Relaxed structures from a DFT study of RhCl(CO)2 adsorbed on Rh(211) precovered with 7.5 O per nm²

They can include metastable forms and reference structures, such as a clean host or a free molecule. Learned potentials proposed many of the starting structures, and made any amorphous part.

A slab (C2ClO10Rh73), relaxed in rev-vdW-DF2 with the first 36 atoms held:
86
Lattice="10.4379 0 0 -2.0876 10.227 0 0 0 27.5" pbc="T T F"
Rh 9.394 0.852 6
Rh 7.307 2.557 6
Rh 5.219 4.261 6
Rh 3.131 5.966 6
Rh 1.044 7.67 6
Rh -1.044 9.375 6
Rh 3.479 0 6.778
Rh 1.392 1.704 6.778
Rh -0.696 3.409 6.778
Rh 7.654 5.114 6.778
Rh 5.567 6.818 6.778
Rh 3.479 8.523 6.778
Rh 5.915 0.852 7.556
Rh 3.827 2.557 7.556
Rh 1.74 4.261 7.556
Rh -0.348 5.966 7.556
Rh 8.002 7.67 7.556
Rh 5.915 9.375 7.556
Rh 0 0 8.334
Rh 8.35 1.704 8.334
Rh 6.263 3.409 8.334
Rh 4.175 5.114 8.334
Rh 2.088 6.818 8.334
Rh 0 8.523 8.334
Rh 2.436 0.852 9.112
Rh 0.348 2.557 9.112
Rh 8.698 4.261 9.112
Rh 6.611 5.966 9.112
Rh 4.523 7.67 9.112
Rh 2.436 9.375 9.112
Rh 6.959 0 9.89
Rh 4.871 1.704 9.89
Rh 2.783 3.409 9.89
Rh 0.696 5.114 9.89
Rh -1.392 6.818 9.89
Rh 6.959 8.523 9.89
Rh 5.222 4.239 10.648
Rh 3.106 5.972 10.646
Rh 1.04 7.68 10.619
Rh 9.379 0.857 10.67
Rh 7.298 2.567 10.654
Rh -1.048 9.369 10.667
Rh 1.39 1.701 11.406
Rh 9.734 3.4 11.431
Rh 5.566 6.807 11.38
Rh 3.473 8.501 11.426
Rh 1.386 10.221 11.42
Rh 7.636 5.093 11.454
Rh 5.906 0.827 12.176
Rh 3.802 2.524 12.212
Rh 1.718 4.234 12.202
Rh -0.36 5.958 12.187
Rh 8.025 7.677 12.173
Rh 5.913 9.397 12.203
Rh 10.427 0.017 12.934
Rh 4.139 5.132 12.895
Rh 8.339 1.693 13.043
Rh 2.069 6.769 13.029
Rh -0.008 8.525 13.014
Rh 6.181 3.46 13.169
Rh 6.572 5.991 13.723
Rh 4.541 7.607 13.735
Rh 8.767 4.347 13.806
Rh 2.494 9.337 13.788
Rh 2.383 0.828 13.924
Rh 0.376 2.518 13.921
O 1.262 7.919 14.447
O 7.619 2.863 14.46
Rh 6.911 8.484 14.532
Rh 4.862 10.177 14.532
Rh 4.841 1.616 14.597
Rh 2.988 3.558 14.583
Rh 0.757 5.072 14.628
Rh -1.394 6.86 14.587
O 4.97 3.479 14.954
O 5.708 6.985 15.203
Rh 0.232 0.277 15.504
O -0.998 5.213 15.534
O 3.146 10.178 15.509
O 8.522 8.428 15.684
C 2.236 0.263 15.792
O 2.152 4.705 15.821
C 0.105 2.255 15.884
Cl 8.385 0.179 16.457
O 0.677 10.204 16.797
O -0.042 2.843 16.884

A slab (C2ClO10Rh73), relaxed in rev-vdW-DF2 with the first 36 atoms held:
86
Lattice="10.4379 0 0 -2.0876 10.227 0 0 0 27.5" pbc="T T F"
Rh 9.394 0.852 6
Rh 7.307 2.557 6
Rh 5.219 4.261 6
Rh 3.131 5.966 6
Rh 1.044 7.67 6
Rh -1.044 9.375 6
Rh 3.479 0 6.778
Rh 1.392 1.704 6.778
Rh -0.696 3.409 6.778
Rh 7.654 5.114 6.778
Rh 5.567 6.818 6.778
Rh 3.479 8.523 6.778
Rh 5.915 0.852 7.556
Rh 3.827 2.557 7.556
Rh 1.74 4.261 7.556
Rh -0.348 5.966 7.556
Rh 8.002 7.67 7.556
Rh 5.915 9.375 7.556
Rh 0 0 8.334
Rh 8.35 1.704 8.334
Rh 6.263 3.409 8.334
Rh 4.175 5.114 8.334
Rh 2.088 6.818 8.334
Rh 0 8.523 8.334
Rh 2.436 0.852 9.112
Rh 0.348 2.557 9.112
Rh 8.698 4.261 9.112
Rh 6.611 5.966 9.112
Rh 4.523 7.67 9.112
Rh 2.436 9.375 9.112
Rh 6.959 0 9.89
Rh 4.871 1.704 9.89
Rh 2.783 3.409 9.89
Rh 0.696 5.114 9.89
Rh -1.392 6.818 9.89
Rh 6.959 8.523 9.89
Rh 9.392 0.854 10.646
Rh 5.213 4.256 10.648
Rh 3.131 5.957 10.621
Rh 1.029 7.675 10.63
Rh -1.042 9.373 10.649
Rh 7.3 2.554 10.656
Rh 1.394 1.693 11.403
Rh 9.737 3.406 11.388
Rh 7.643 5.112 11.391
Rh 5.57 6.807 11.427
Rh 3.461 8.513 11.426
Rh 1.386 10.224 11.413
Rh 5.907 0.844 12.191
Rh 3.813 2.554 12.196
Rh 1.729 4.229 12.226
Rh -0.367 5.942 12.199
Rh 8.002 7.671 12.209
Rh 5.906 9.367 12.204
Rh 2.097 6.809 12.92
Rh 8.289 1.685 13.011
Rh 6.188 3.373 13.033
Rh 4.171 5.14 12.985
Rh -0.022 8.488 13.014
Rh 8.329 10.174 13.002
Rh 4.49 7.622 13.709
Rh 0.362 2.626 13.84
Rh 6.559 5.98 13.79
Rh 2.445 9.301 13.797
Rh 8.681 4.291 13.852
Rh 2.452 0.905 14.043
Rh 0.726 5.16 14.439
Rh -1.313 6.823 14.546
O 0.595 0.832 14.624
Rh 4.924 1.739 14.578
O 8.995 2.528 14.65
Rh 2.855 3.605 14.617
Rh 6.964 8.53 14.638
Rh 4.92 10.221 14.627
O 6.847 4.223 14.671
O 0.666 9.247 14.679
O 5.304 0.012 15.471
Rh 2.942 6.348 15.461
O 7.406 6.853 15.47
O 3.234 1.951 15.581
O 6.502 10.054 15.611
C 3.756 4.669 16.108
Cl 0.487 6.433 16.382
C 3.951 7.408 16.627
O 4.493 4.347 16.963
O 4.538 7.998 17.42

A slab (C2ClO10Rh73), relaxed in rev-vdW-DF2 with the first 36 atoms held:
86
Lattice="10.4379 0 0 -2.0876 10.227 0 0 0 27.5" pbc="T T F"
Rh 9.394 0.852 6
Rh 7.307 2.557 6
Rh 5.219 4.261 6
Rh 3.131 5.966 6
Rh 1.044 7.67 6
Rh -1.044 9.375 6
Rh 3.479 0 6.778
Rh 1.392 1.704 6.778
Rh -0.696 3.409 6.778
Rh 7.654 5.114 6.778
Rh 5.567 6.818 6.778
Rh 3.479 8.523 6.778
Rh 5.915 0.852 7.556
Rh 3.827 2.557 7.556
Rh 1.74 4.261 7.556
Rh -0.348 5.966 7.556
Rh 8.002 7.67 7.556
Rh 5.915 9.375 7.556
Rh 0 0 8.334
Rh 8.35 1.704 8.334
Rh 6.263 3.409 8.334
Rh 4.175 5.114 8.334
Rh 2.088 6.818 8.334
Rh 0 8.523 8.334
Rh 2.436 0.852 9.112
Rh 0.348 2.557 9.112
Rh 8.698 4.261 9.112
Rh 6.611 5.966 9.112
Rh 4.523 7.67 9.112
Rh 2.436 9.375 9.112
Rh 6.959 0 9.89
Rh 4.871 1.704 9.89
Rh 2.783 3.409 9.89
Rh 0.696 5.114 9.89
Rh -1.392 6.818 9.89
Rh 6.959 8.523 9.89
Rh 9.395 0.851 10.627
Rh 7.295 2.553 10.635
Rh 3.135 5.959 10.622
Rh 1.028 7.676 10.634
Rh 5.213 4.253 10.662
Rh -1.041 9.371 10.656
Rh 3.478 0.002 11.416
Rh 1.398 1.698 11.413
Rh 9.74 3.387 11.442
Rh 7.652 5.116 11.379
Rh 5.578 6.797 11.431
Rh 3.471 8.52 11.424
Rh 5.914 0.848 12.196
Rh 3.815 2.561 12.206
Rh 1.746 4.266 12.169
Rh -0.356 5.957 12.191
Rh 8 7.669 12.209
Rh 5.905 9.367 12.199
Rh 8.321 1.707 12.939
Rh 2.101 6.803 12.934
Rh 6.216 3.368 13.046
Rh 4.161 5.123 13.007
Rh -0.022 8.484 13.022
Rh 8.313 10.187 12.991
Rh 8.68 4.242 13.733
Rh 4.505 7.624 13.698
Rh 0.293 2.618 13.827
Rh 6.559 5.941 13.825
Rh 2.45 9.302 13.8
Rh 2.404 0.884 14.054
Rh 0.675 5.167 14.463
Rh -1.345 6.826 14.546
Rh 7.065 0.073 14.616
O 0.521 0.835 14.634
Rh 4.912 1.776 14.57
Rh 6.947 8.523 14.631
Rh 2.875 3.608 14.714
O 6.975 4.152 14.691
O 0.675 9.245 14.68
O 5.349 0.04 15.423
O 0.985 3.524 15.478
Rh 2.975 6.413 15.462
O 7.372 6.841 15.475
O 3.257 1.877 15.59
O 6.557 10.097 15.577
C 3.883 4.767 16.059
Cl 0.426 6.613 16.338
C 3.883 7.469 16.702
O 4.688 4.458 16.857
O 4.441 8.085 17.497

A slab (C2ClO10Rh73), relaxed in rev-vdW-DF2 with the first 36 atoms held:
86
Lattice="10.4379 0 0 -2.0876 10.227 0 0 0 27.5" pbc="T T F"
Rh 9.394 0.852 6
Rh 7.307 2.557 6
Rh 5.219 4.261 6
Rh 3.131 5.966 6
Rh 1.044 7.67 6
Rh -1.044 9.375 6
Rh 3.479 0 6.778
Rh 1.392 1.704 6.778
Rh -0.696 3.409 6.778
Rh 7.654 5.114 6.778
Rh 5.567 6.818 6.778
Rh 3.479 8.523 6.778
Rh 5.915 0.852 7.556
Rh 3.827 2.557 7.556
Rh 1.74 4.261 7.556
Rh -0.348 5.966 7.556
Rh 8.002 7.67 7.556
Rh 5.915 9.375 7.556
Rh 0 0 8.334
Rh 8.35 1.704 8.334
Rh 6.263 3.409 8.334
Rh 4.175 5.114 8.334
Rh 2.088 6.818 8.334
Rh 0 8.523 8.334
Rh 2.436 0.852 9.112
Rh 0.348 2.557 9.112
Rh 8.698 4.261 9.112
Rh 6.611 5.966 9.112
Rh 4.523 7.67 9.112
Rh 2.436 9.375 9.112
Rh 6.959 0 9.89
Rh 4.871 1.704 9.89
Rh 2.783 3.409 9.89
Rh 0.696 5.114 9.89
Rh -1.392 6.818 9.89
Rh 6.959 8.523 9.89
Rh 5.22 4.26 10.649
Rh 3.132 5.962 10.625
Rh -1.051 9.368 10.626
Rh 9.398 0.845 10.658
Rh 7.303 2.547 10.66
Rh 1.022 7.675 10.651
Rh 1.384 1.704 11.418
Rh 9.737 3.405 11.393
Rh 7.652 5.106 11.396
Rh 5.578 6.801 11.419
Rh 3.474 8.515 11.404
Rh 1.383 10.212 11.428
Rh 5.915 0.841 12.18
Rh 3.813 2.562 12.193
Rh 1.742 4.273 12.186
Rh -0.361 5.947 12.21
Rh 7.989 7.648 12.207
Rh 5.922 9.365 12.21
Rh 8.325 1.654 13.007
Rh 6.19 3.34 13.045
Rh 4.153 5.131 12.986
Rh 2.086 6.843 12.955
Rh -2.07 10.203 13.018
Rh 0.005 8.479 13.053
Rh 4.504 7.62 13.684
Rh 2.422 0.883 13.827
Rh 0.375 2.578 13.791
Rh 6.553 5.945 13.793
Rh 2.438 9.303 13.756
Rh 8.672 4.246 13.856
Rh 4.879 1.665 14.543
Rh 0.737 5.186 14.485
O -0.819 9.624 14.475
Rh 7.006 0.004 14.643
O 9.039 2.453 14.644
Rh -1.354 6.788 14.557
Rh 6.93 8.491 14.622
Rh 2.93 3.562 14.698
O 6.846 4.185 14.678
O 1.076 3.506 15.438
Rh 3.05 6.359 15.45
O 3.157 10.123 15.416
O 3.167 1.745 15.48
O 7.351 6.815 15.483
O 6.526 10.048 15.576
C 3.921 4.704 16.072
Cl 0.319 6.63 16.339
C 3.917 7.405 16.729
O 4.701 4.376 16.887
O 4.449 8.011 17.549

A slab (C2ClO10Rh73), relaxed in rev-vdW-DF2 with the first 36 atoms held:
86
Lattice="10.4379 0 0 -2.0876 10.227 0 0 0 27.5" pbc="T T F"
Rh 9.394 0.852 6
Rh 7.307 2.557 6
Rh 5.219 4.261 6
Rh 3.131 5.966 6
Rh 1.044 7.67 6
Rh -1.044 9.375 6
Rh 3.479 0 6.778
Rh 1.392 1.704 6.778
Rh -0.696 3.409 6.778
Rh 7.654 5.114 6.778
Rh 5.567 6.818 6.778
Rh 3.479 8.523 6.778
Rh 5.915 0.852 7.556
Rh 3.827 2.557 7.556
Rh 1.74 4.261 7.556
Rh -0.348 5.966 7.556
Rh 8.002 7.67 7.556
Rh 5.915 9.375 7.556
Rh 0 0 8.334
Rh 8.35 1.704 8.334
Rh 6.263 3.409 8.334
Rh 4.175 5.114 8.334
Rh 2.088 6.818 8.334
Rh 0 8.523 8.334
Rh 2.436 0.852 9.112
Rh 0.348 2.557 9.112
Rh 8.698 4.261 9.112
Rh 6.611 5.966 9.112
Rh 4.523 7.67 9.112
Rh 2.436 9.375 9.112
Rh 6.959 0 9.89
Rh 4.871 1.704 9.89
Rh 2.783 3.409 9.89
Rh 0.696 5.114 9.89
Rh -1.392 6.818 9.89
Rh 6.959 8.523 9.89
Rh 7.287 2.553 10.626
Rh 1.023 7.667 10.635
Rh 9.371 0.845 10.672
Rh 5.193 4.274 10.656
Rh 3.103 5.956 10.665
Rh -1.061 9.38 10.689
Rh 9.732 3.388 11.389
Rh 7.664 5.095 11.429
Rh 5.541 6.797 11.439
Rh 3.475 8.503 11.389
Rh 1.389 10.201 11.444
Rh 1.363 1.683 11.468
Rh 5.915 0.851 12.156
Rh 3.85 2.554 12.17
Rh 1.743 4.25 12.18
Rh -0.35 5.949 12.168
Rh 8.021 7.662 12.162
Rh 5.94 9.348 12.156
Rh 6.242 3.463 12.929
Rh 8.273 1.77 13.006
Rh 2.008 6.86 13.015
Rh -0.005 8.568 13.038
Rh 10.414 0.059 13.113
Rh 4.134 5.158 13.068
Rh 2.473 0.823 13.742
Rh 0.395 2.548 13.732
Rh 8.74 4.258 13.727
Rh 6.613 5.913 13.702
Rh 4.57 7.665 13.741
Rh 2.554 9.397 13.76
Rh 5.213 1.737 14.643
O 0.631 7.448 14.569
Rh 7.146 8.365 14.634
Rh 5.093 10.093 14.625
Rh 3.067 3.26 14.663
Rh 1.03 4.979 14.663
Rh -1.196 6.753 14.673
O 7.156 1.854 14.772
O 3.053 5.173 14.789
O 9.275 0.018 14.855
O -0.479 3.672 15.246
O 3.776 8.73 15.211
O 3.387 1.48 15.355
O 7.37 6.586 15.374
C 7.522 4.154 16.868
Rh 9.295 4.739 16.916
O 6.422 3.835 16.964
Cl 1.118 5.33 17.157
C 8.843 5.831 18.326
O 8.571 6.545 19.183

A slab (O8Rh72), relaxed in rev-vdW-DF2 with the first 36 atoms held:
80
Lattice="10.4379 0 0 -2.0876 10.227 0 0 0 27.5" pbc="T T F"
Rh 9.394 0.852 6
Rh 7.307 2.557 6
Rh 5.219 4.261 6
Rh 3.131 5.966 6
Rh 1.044 7.67 6
Rh -1.044 9.375 6
Rh 3.479 0 6.778
Rh 1.392 1.704 6.778
Rh -0.696 3.409 6.778
Rh 7.654 5.114 6.778
Rh 5.567 6.818 6.778
Rh 3.479 8.523 6.778
Rh 5.915 0.852 7.556
Rh 3.827 2.557 7.556
Rh 1.74 4.261 7.556
Rh -0.348 5.966 7.556
Rh 8.002 7.67 7.556
Rh 5.915 9.375 7.556
Rh 0 0 8.334
Rh 8.35 1.704 8.334
Rh 6.263 3.409 8.334
Rh 4.175 5.114 8.334
Rh 2.088 6.818 8.334
Rh 0 8.523 8.334
Rh 2.436 0.852 9.112
Rh 0.348 2.557 9.112
Rh 8.698 4.261 9.112
Rh 6.611 5.966 9.112
Rh 4.523 7.67 9.112
Rh 2.436 9.375 9.112
Rh 6.959 0 9.89
Rh 4.871 1.704 9.89
Rh 2.783 3.409 9.89
Rh 0.696 5.114 9.89
Rh -1.392 6.818 9.89
Rh 6.959 8.523 9.89
Rh 1.039 7.674 10.63
Rh 9.374 0.85 10.669
Rh 7.294 2.57 10.662
Rh 5.216 4.236 10.652
Rh 3.106 5.965 10.653
Rh -1.054 9.364 10.661
Rh 1.389 1.706 11.375
Rh 9.718 3.405 11.403
Rh 5.565 6.803 11.387
Rh 3.457 8.498 11.43
Rh 1.382 10.214 11.403
Rh 7.629 5.093 11.45
Rh 5.897 0.829 12.171
Rh 3.824 2.542 12.191
Rh 1.73 4.258 12.184
Rh -0.375 5.956 12.213
Rh 8.024 7.677 12.178
Rh 5.919 9.391 12.192
Rh 4.139 5.134 12.912
Rh 0.008 0.026 13.008
Rh -0.027 8.538 13.04
Rh 8.346 1.654 13.072
Rh 2.061 6.757 13.058
Rh 6.168 3.452 13.2
Rh 2.375 0.892 13.686
Rh 0.388 2.504 13.673
Rh 4.553 7.629 13.729
Rh 8.748 4.281 13.78
Rh 6.579 6.005 13.757
Rh 2.449 9.331 13.816
O 7.602 2.809 14.485
O 1.238 7.91 14.46
Rh 6.915 8.606 14.522
Rh 4.843 10.159 14.489
Rh 4.758 1.579 14.631
Rh 2.937 3.498 14.562
Rh 0.711 4.966 14.613
Rh 9.04 6.812 14.662
O 4.933 3.454 14.958
O 5.736 7.048 15.207
O 9.383 5.124 15.534
O 8.53 8.388 15.509
O 3.189 10.177 15.54
O 2.023 4.486 15.874
